{"compound": "YV4Fe8", "space_group": "I4/mmm", "system": "Ta substituting for V, 1 in 8", "method": "MS-PBEl", "remark": "doubtful", "DOS near EF (about ±0.4 eV) [states/eV per atom]": 0.860, "spin polarisation of the electronic states near the Fermi level [%]": -3.68, "net spin magnetic moment per cell [μ_B]": 18.19, "largest on-site spin moment [μ_B]": 1.885}
{"compound": "Ni4AgIn", "space_group": "#216", "method": "DFT-HSE06", "remark": "not the ground state; doubtful", "DOS near EF (about ±0.4 eV) [states/eV per atom]": 0.619}
{"compound": "CuSn2S4", "space_group": "#227", "system": "neutral S_Cu, 28-atom cell", "method": "vdW-DF2", "DOS near EF (about ±0.4 eV) [states/eV per atom]": 0.264}
{"compound": "La2Rh3AuGa4", "space_group": "#115", "system": "neutral V_La, 30-atom cell", "method": "DFT-r2SCAN", "DOS near EF (about ±0.4 eV) [states/eV per atom]": 0.637}